rev-vdW-DF2 predicts that Si₂H₆ on acac-precovered Ru(10-15) (1.8 acac/nm²) (1.69 nm² cell, acac: acetylacetonate) (remark: an adsorbed state may be short-lived; only a state on top of the layer, and a chemisorbed one may have been missed; it may split as it lands) has a net Bader charge on the adsorbate of 0.01 e, a work function change on adsorption of 0.09 eV and a highest harmonic wavenumber of the adsorbate of 2177 cm-1.
rev-vdW-DF2 gives AlH3(N(CH3)3) adsorbed on Al-terminated RuAl(100) precovered with 1.9 chd per nm² (1.61 nm² cell, chd: 1,3-cyclohexadiene) a net Bader charge on the adsorbate of -0.54 e, a work function change on adsorption of -0.59 eV and a highest harmonic wavenumber of the adsorbate of 3051 cm-1.
rev-vdW-DF2 gives H2 adsorbed on Al-terminated γ-TiAl(110) precovered with 11.0 Cl per nm² (1.37 nm² cell) (remark: the surface itself rearranges; the layer rearranges into a lower form than its reference; may include a further rebuilding of the surface; the layer is metastable) a net Bader charge on the adsorbate of 0.00 e, a work function change on adsorption of 0.00 eV and a highest harmonic wavenumber of the adsorbate of 4285 cm-1.
rev-vdW-DF2 predicts that CH₃C(O)CHC(CH₂)O on Rh(100) has a net Bader charge on the adsorbate of -0.91 e, a work function change on adsorption (one adsorbate per 1.16 nm²) of -0.63 eV and a highest harmonic wavenumber of the adsorbate of 3092 cm-1.
r2SCAN+rVV10 gives RuCp2 adsorbed on GaAs(100)-(2×2), ending in As-S pairs (coverage 0.78 per nm², intact) a net Bader charge on the adsorbate of -0.01 e and a vacuum level shift on adsorption of -0.44 eV.